[PET-OMat-S (machine-learned potential)] Ti8Fe6CoIr (I4/mmm) (remark: without LO-TO splitting): highest optical phonon frequency at Γ = 348 cm^-1
[HSE06] Pb2MgCdSn2Se6 (C2), -1% biaxial strain in the (010) plane: maximum distance from Se to its first-shell neighbors = 3.201 Å, strain perpendicular to the (010) plane = 0.807 %
[HSE12] Mg1 O1 Sc2 (R3̄m): elastic Debye temperature θD = 520.8 K
[HSE06] Nb2 Re1 Te8 W1 (Pmm2) (remark: doubtful: it includes the strain energy of another functional's geometry): E_f = -0.28 eV per atom
[HSE06] Co2 Fe2 Ni2 Pd1 (Pm), 42% unlike-species pairs, Pm ordering (remark: doubtful: it includes the strain energy of another functional's geometry): E_f = -0.09 eV per atom
[TPSS] Al4NSb3 (Cm) (remark: doubtful: it includes the strain energy of another functional's geometry): E_f = -0.05 eV per atom
[PBEsol] Ag1 Po2 Y1 (R3̄m): average volume per atom = 29.9 Å³/atom
[MS-PBEl] ZrCd2Sb (I-4m2): E_f = -0.23 eV per atom
[PBEsol] Cu2 Se3 Si1 (P2₁/c), ε_biax = -0.75% in the (001) plane: harmonic average of the effective mass of holes over crystal directions = 0.994 m0, E_strained − E_unstrained = 0.614 meV/atom, mean in-plane normal stress in the tension-positive convention = -0.633 GPa
[PBEsol] Al7 Ca1 Ir2 (I4/mmm): c33 = 149.5 GPa, c44 = 55.34 GPa, Poisson's ratio from the Hill-averaged bulk and shear moduli = 0.281, longitudinal wave speed cL in a polycrystal = 5.380 km/s, polycrystalline transverse sound velocity = 2.971 km/s, elastic Debye temperature θD = 378.3 K
[PBEsol] Sn1 Ti2 (P6₃/mmc), ε_biax = +1.2% in the (101̄0) plane: calculated bandgap energy = 0.00 eV
[PBEsol] lithium nitridoferrate(II) (Immm) (remark: doubtful: this method may have relaxed the cell to another structure than the given one): length of lattice vector a = 3.352 Å, b-axis length = 5.110 Å, cell length c = 9.651 Å, mass per unit volume = 2.243 g cm⁻³, average nearest-neighbor distance ⟨dNN⟩ = 1.907 Å
[HSE06+D3(BJ)] silver tricyanomethanide (Ima2), ε_biax = +0.8% in the (010) plane: calculated bandgap energy = 4.72 eV
[r2SCAN+D3(BJ)] Na2PdCl6 (R-3): shear modulus (VRH average) = 10.65 GPa, E_Hill = 27.31 GPa, c11 = 42.46 GPa, c12 = 17.10 GPa, c13 = 12.76 GPa
[OFR2] Au1 Bi1 Mg1 (P3m1): calculated bandgap energy = 0.00 eV
[MACE-MPA-0 (machine-learned potential)] Pb4 S2 Sn3 Te5 (Cm): softest optical mode frequency at q = 0 (negative if unstable) = 25.38 cm^-1